Simulation summary

Task: estimate the DD-PBE0 result for substitutional N at the O site in a-InGaZnO with In:Ga:Zn = 1:4:1 (at an O site originally bonded to Ga at 1.82 Å, Zn at 1.96 Å, In at 2.08 Å, Fermi level at the conduction band minimum, against ½N2 and ½O2) (remark: a learned potential made the glass; not checked against measurements, and a related check on crystals missed; a single hole may be bound too weakly; one site in one model).
Answer: defect formation energy E^f[X^q] for q = 0 4.53 eV

Task: estimate the r2SCAN-D4//ωB97X-D3(BJ) result for gaseous OtBu (name: tert-butoxyl radical) (remark: this method's mean absolute error is over its lab check's limit).
Answer: EA_ad 1.71 eV

Task: estimate the ωB97M-V//ωB97X-D3(BJ) result for the gas-phase dissociative electron attachment e⁻ + SiCpMe → SiCp⁻ (rearranged) + CH3 (remark: not checked against measurements; a ground state's spin is unsure).
Answer: minimum energy thermochemically required for the reaction at 0 K 2.35 eV

Q: What does harmonic transition-state theory on r2SCAN+rVV10//rev-vdW-DF2 give for the Al(CH₃)₃* + TiI₄* ⟶ Al(CH₃)₃I* + TiI₃* step at the Al-terminated γ-TiAl (110) slab (remark: the same calculation in rev-vdW-DF2 missed its lab check on barriers; the energy of spin polarization is rev-vdW-DF2's; the saddle is only one stage's, and another may be higher; DFT didn't follow the whole path; the slab's lower magnetic state isn't used)?
A: The log10 kb (s⁻¹ per site, unit coverages) at 300 °C is 2.9.

Q: What does scalar-relativistic LDA give for an isolated pair of neutral Sc and Te atoms (lowest electronic state found, spin-unrestricted) (remark: unlike r2SCAN's)?
A: The net number of unpaired electrons at 1.5 Å is 1.

Task: estimate the ωB97M-V//ωB97X-D3(BJ) result for the gas-phase dissociation TaF5(PMe3)⁻ → TaF4(PMe3)⁻ (as loosely held pieces) + F (remark: not checked against measurements).
Answer: dissociation energy at 0 K 5.60 eV

Task: estimate the r²SCAN result for a defect pair of a scandium substitutional on gallium and a hydrogen interstitial defect in GaN (charge +1, Cs symmetry, atom: the defect's H, with 1 N as neighbours).
Answer: H···N distance to the nearest acceptor that the N–H bond points toward 2.23 angstrom, N···N distance to the nearest acceptor that the N–H bond points toward 2.94 angstrom and angle at H between the donor N and the nearest acceptor (N) that the N-H group faces 125 degrees

Q: What does B2GP-PLYP-D3(BJ)//ωB97X-D3(BJ) give for gaseous Mo(NtBu)Me⁻ (triplet, anion of: (tert-butylimido)(methyl)molybdenum) (remark: spin-contaminated)?
A: The change in electronic energy from triplet to quintet is 0.43 eV.

Task: estimate the binary-encounter-Bethe (BEB) theory on Hartree-Fock orbitals with an ωB97M-V threshold result for gaseous CO2 (name: carbon dioxide) (remark: not checked against measurements).
Answer: total ionization cross section at an incident electron energy of 15 eV 0.0958 Å², total ionization cross section at an incident electron energy of 20 eV 0.517 Å², total ionization cross section at an incident electron energy of 30 eV 1.72 Å², total ionization cross section at an incident electron energy of 50 eV 3.02 Å², total ionization cross section at an incident electron energy of 70 eV 3.55 Å² and total ionization cross section at an incident electron energy of 100 eV 3.76 Å²

Task: estimate the r2SCAN+rVV10 result for tetrakis(dimethylamido)hafnium adsorbed on a full inhibitor layer of pyridine (bound by pyridine → C5H4N* + ½ H2; 4.7 per nm²) on bare W(110) (1.48 nm² cell).
Answer: shortest intermolecular H···H contact (molecule to inhibitor) 2.14 angstrom, precursor Hf height relative to the top of the undisturbed layer (highest heavy atom) 3.8 angstrom and Bader charge of the adsorbate 0.01 e

Task: estimate the rev-vdW-DF2 result for the splitting of surface-bound NO into surface-bound N and O atoms on (101̄1)-oriented, Si-terminated hexagonal MoSi₂ (remark: this method missed its lab check).
Answer: activation barrier relative to the adsorbed reactant 0.08 eV

Task: estimate the ωB97M-V//ωB97X-D3(BJ) result for gaseous PO2⁺ (cation of: phosphorus dioxide).
Answer: GS spin multiplicity 1